Q: What does PET-MAD-S 1.6 (machine-learned potential) give for a (10-10)-oriented surface of HfTi2N3 (space group No. 164) (t_film = 5.4 Å)?
A: The surface energy is 2.92 J/m^2.

Q: What does PBE give for Si3Ge3N8 (space group No. 166)?
A: The density ρ is 5.269 g/cm3, the mean nearest-neighbour distance is 1.849 Å, the unit-cell edge length a is 5.695 Å, the c-axis length is 13.94 Å, the average distance from Ge to its 4 nearest neighbors is 1.989 Å and the average distance from Si to its 4 nearest neighbors is 1.848 Å.

Q: What does SevenNet-0 (machine-learned potential) give for a (110)-oriented surface of zinc blende SiGe (slab thickness 6.0 Å, H-passivated)?
A: The surface formation energy with respect to the bulk and H2 molecules is 0.132 J/m^2.

Q: What does r2SCAN give for Pt4GeSi (space group No. 12)?
A: The unit-cell edge length a is 7.290 Å, the unit cell dimension b is 3.951 Å and the c-axis length is 7.318 Å.

Task: estimate the PBEsol result for a (110)-oriented surface of lanthanum monoxide (LaO) (space group No. 225) (t_film = 3.6 Å).
Answer: density of states N(E) averaged over approximately EF ± 0.2 eV 1.961 states/eV per atom

Q: What does vdW-DF give for a 2D sheet of brucite-type H2FeO2 (2-layer)?
A: The cleaving energy is 0.52 J/m^2.

Q: What does PBEsol give for a substitutional Zn impurity at the Al site in YIrAl (space group No. 74) (Zn doping level: 12.5%)?
A: The unit-cell edge length a is 5.284 Å, the unit cell dimension b is 5.617 Å, the c-axis length is 7.214 Å, the avg. dopant–NN distance (6 neighbors) is 2.656 Å and the lattice volume change on a per-atom basis is -0.290 %.

Task: estimate the HSE06 result for a sheet of BiSbSeS2.
Answer: CBM depth below vacuum 5.01 eV

Q: What does PBEsol give for Sc3CuRu2 (space group No. 164) (remark: doubtful: it includes the strain energy of another functional's geometry)?
A: The formation energy is -0.47 eV per atom.

Q: What does SevenNet-l3i5 (machine-learned potential) give for Al2Cl5F (space group No. 139) (remark: doubtful: the cell and its end members may not have kept one structure)?
A: The AlF3–AlCl3 mixing energy (Pm-3m endmembers as reference) is 52.50 meV/atom.

Q: What does r2SCAN give for a 2D sheet of GeSi3H (Br substituted for the outermost H atoms)?
A: The CBM depth below vacuum is 4.82 eV.

Task: estimate the optB88-vdW result for a substitutional Bi impurity at the Sn site in Au2ZnSnTe4 (space group No. 121) (substitution level 1/4) (remark: doubtful: it includes the strain energy of another functional's geometry).
Answer: energy of substitution 0.48 eV